DFT results

Task: estimate the r²SCAN ΔSCF result for a substitutional Pt atom neighboring Li at an interstitial site in diamond cubic silicon (space group Fd-3m, no. 227) (charge +1, atom: Li with 9 Si at 2.44 to 2.73 Å and 1 Pt at 2.55 Å, part of the defect) (remark: such values missed their lab check, which had only other elements; the ground state's spin is unsure; one k-point can split like atoms by about 0.3 eV).
Answer: core-level Li 1s binding-energy shift (relative to interstitial Li at charge +1) -0.70 eV, initial-state part of the Li 1s shift (relative to interstitial Li at charge +1) -0.64 eV and final-state (screening) part of the Li 1s shift (relative to interstitial Li at charge +1) -0.06 eV

Task: estimate the r²SCAN ΔSCF result for Li on Mg's site next to Sc on Mg's site in MgO (space group Fm-3m) (charge 0, atom: Li with 6 O at 2.09 to 2.24 Å, part of the defect) (remark: such values missed their lab check, which had only other elements).
Answer: core-level Li 1s binding-energy shift (relative to Li on Mg's site at charge -1) 0.45 eV, initial-state part of the Li 1s shift (relative to Li on Mg's site at charge -1) 0.47 eV and final-state (screening) part of the Li 1s shift (relative to Li on Mg's site at charge -1) -0.02 eV